First-principles data

AlN(0001) partially F-terminated, 3 F to every 4 top-layer Al, recoil ejection of AlF2 from the surface, kick along the outward normal to the group AlF2 as a whole with ligands that it shared with its neighbours, which has 3 Al-N and 2 F-Al bonds to the surface and whose Al lies 1.69 Å below the highest atom, 1.00 nm² cell at 0 K, one trajectory after a recoil of 18.94 eV
functional: r2SCAN molecular dynamics
maximum magnitude of the restoring force acting on the outgoing AlF<sub>2</sub>: 8.48 eV/Å
increase in AlF<sub>2</sub> height at maximum force F<sub>max</sub>: 0.710 Å
AlF<sub>2</sub> exit angle relative to the normal as it clears the surface: 14 deg
lateral kinetic energy of AlF<sub>2</sub> as it clears the surface: 0.09 eV
rotation-vibration kinetic energy of the AlF<sub>2</sub> fragment as it breaks free of the surface: 1.51 eV
substrate kinetic energy as AlF<sub>2</sub> escapes from the surface: 2.01 eV